RbMg4As3 [#123] by PBEsol → elastic constant C13 9.28 GPa, elastic constant C33 39.62 GPa, elastic constant C44 6.23 GPa, νH 0.264
VCu8 [#139] by PBEsol (remark: not the ground state) → elastic constant C13 149.4 GPa, elastic constant C33 185.7 GPa, elastic constant C44 89.22 GPa, highest spin moment of any atom 1.650 Bohr magnetons, νH 0.366, vL (polycrystal) 5.043 km/s
CsNa2Cl3 [#164] by HSE06 → elastic constant C13 13.97 GPa, elastic constant C33 37.04 GPa, elastic constant C44 13.88 GPa, νH 0.273, vL (polycrystal) 3.453 km/s, vt (polycrystal) 1.930 km/s
Mg2ZrSiO6 [#146] by PBEsol → elastic constant C13 123.9 GPa, elastic constant C33 325.2 GPa, elastic constant C44 117.3 GPa, νH 0.266, vL (polycrystal) 8.949 km/s, vt (polycrystal) 5.055 km/s
CrCo5Cu2 [I4/mmm] by PBEsol (remark: doubtful) → elastic constant C13 168.9 GPa, elastic constant C33 257.1 GPa, elastic constant C44 155.0 GPa, highest spin moment of any atom 1.240 Bohr magnetons, νH 0.285
Ni3Pd [#139] by r²SCAN → elastic constant C13 164.0 GPa, elastic constant C33 287.7 GPa, elastic constant C44 111.0 GPa, highest spin moment of any atom 0.873 Bohr magnetons, νH 0.314, vL (polycrystal) 5.666 km/s
CrTiSiC3 [#156], same cell size and shape as WTiSiC3 by r²SCAN → elastic constant C13 70.65 GPa, elastic constant C33 288.3 GPa, elastic constant C44 14.51 GPa, highest spin moment of any atom 1.971 Bohr magnetons, νH 0.351
Pt (platinum) [#166] by PBEsol → elastic constant C13 222.7 GPa, elastic constant C33 375.7 GPa, elastic constant C44 32.82 GPa, νH 0.403, vL (polycrystal) 4.120 km/s, vt (polycrystal) 1.664 km/s [experiment: Pt (fcc, Fm-3m): longitudinal speed of sound 4080 m/s (293 K); Pt (phase not stated): Poisson's ratio 0.39 (293 K, isotropic solid), transverse speed of sound 1670 m/s (from measured elastic properties)]
Li2MgCdSb2 [#115], same cell size and shape as Li2MgCdBi2 by r²SCAN → elastic constant C13 15.60 GPa, elastic constant C33 57.96 GPa, elastic constant C44 27.24 GPa, νH 0.175, vL (polycrystal) 3.902 km/s, vt (polycrystal) 2.448 km/s
WFe2Ni5 [#139] by r²SCAN → elastic constant C13 177.6 GPa, elastic constant C33 328.2 GPa, elastic constant C44 135.0 GPa, highest spin moment of any atom 2.720 Bohr magnetons, νH 0.312, vL (polycrystal) 5.724 km/s
NaCrTe2 [#166], same cell size and shape as AgCrTe2 by PBEsol (remark: doubtful: the result may have an error that comes from the set-up or the analysis) → elastic constant C13 45.02 GPa
SrCu2S2 [#139] by r²SCAN → elastic constant C13 50.58 GPa, elastic constant C33 134.4 GPa, elastic constant C44 18.35 GPa, νH 0.333, vL (polycrystal) 4.734 km/s, vt (polycrystal) 2.366 km/s
BaFeRhO6 [#149], external pressure of 1.5 GPa by PBEsol (remark: doubtful) → elastic constant C13 64.09 GPa, elastic constant C33 111.1 GPa, elastic constant C44 36.40 GPa, highest spin moment of any atom 1.757 Bohr magnetons, νH 0.338, vL (polycrystal) 5.430 km/s
KRb2Ag3BiSb [#160] by PBEsol → elastic constant C13 11.39 GPa, elastic constant C33 36.39 GPa, elastic constant C44 8.50 GPa, νH 0.322, vL (polycrystal) 2.304 km/s, vt (polycrystal) 1.180 km/s
CrPt4AuP [P4/mmm], on the lattice of CrPt4CoP by PBEsol → elastic constant C13 259.6 GPa, elastic constant C33 459.8 GPa, elastic constant C44 81.09 GPa, highest spin moment of any atom 3.213 Bohr magnetons, νH 0.377, vL (polycrystal) 4.971 km/s
ZnTaNi2 [#123] by HSE06 → elastic constant C13 148.8 GPa, elastic constant C33 229.0 GPa, elastic constant C44 117.9 GPa, νH 0.325, vL (polycrystal) 4.854 km/s, vt (polycrystal) 2.474 km/s
Zr3Pt4Sb4 [#121] by PBEsol → elastic constant C13 97.14 GPa, elastic constant C33 180.5 GPa, elastic constant C44 56.79 GPa, νH 0.320, vL (polycrystal) 4.369 km/s, vt (polycrystal) 2.250 km/s
MnFe2PtNi4 [#123] by LDA → elastic constant C13 164.8 GPa, elastic constant C33 335.3 GPa, elastic constant C44 146.9 GPa, highest spin moment of any atom 2.757 Bohr magnetons, magnetocrystalline anisotropy per atom (positive favours an easy axis over an easy plane) -0.376 meV/atom, volumetric magnetocrystalline anisotropy Kmc (positive for easy axis, negative for easy plane) -5.493 MJ/m³
Mg2TiHg [P4/mmm] by r²SCAN → elastic constant C13 53.28 GPa, elastic constant C33 106.9 GPa, elastic constant C44 58.20 GPa, νH 0.291
NaAlGeSe4 [#82] by PBEsol → elastic constant C13 16.78 GPa, elastic constant C33 22.17 GPa, elastic constant C44 14.48 GPa, νH 0.292, vL (polycrystal) 2.961 km/s, vt (polycrystal) 1.605 km/s
FeAl2B2 [#127] by r²SCAN → elastic constant C13 87.27 GPa, elastic constant C33 365.1 GPa, elastic constant C44 95.77 GPa, highest spin moment of any atom 0.468 Bohr magnetons, νH 0.224, vL (polycrystal) 9.188 km/s
VRh2 [#139] by HSE06 → elastic constant C13 192.5 GPa, elastic constant C33 408.9 GPa, elastic constant C44 124.7 GPa, νH 0.337, vL (polycrystal) 6.056 km/s, vt (polycrystal) 3.000 km/s
Ba3SrGe2O6 [#164] by PBEsol → elastic constant C13 41.59 GPa, elastic constant C33 124.9 GPa, elastic constant C44 21.81 GPa, νH 0.409, vL (polycrystal) 3.904 km/s, vt (polycrystal) 1.533 km/s
SrIn2S4 (strontium thioindate) [#97] by LDA → elastic constant C13 21.72 GPa, elastic constant C33 115.9 GPa, elastic constant C44 19.09 GPa, νH 0.268, vL (polycrystal) 4.059 km/s, vt (polycrystal) 2.285 km/s